Task: estimate the r2SCAN+rVV10 result for a C atom (bonded to 2 H and 2 C) of intact adsorbed EtCOOH on surface-hydroxylated anatase TiO2(001) (4.7 OH_t/nm²) (coverage 0.78 per nm²) (remark: the real surface's full reconstruction is left out).
Answer: shortest C-H bond distance 1.09 Å, largest bonded C–H distance 1.10 Å, shortest C–C bond 1.50 Å, longest C–C bond length 1.52 Å and height z (z = 0 at the top heavy atom of the adsorbate-free surface) 2.0 Å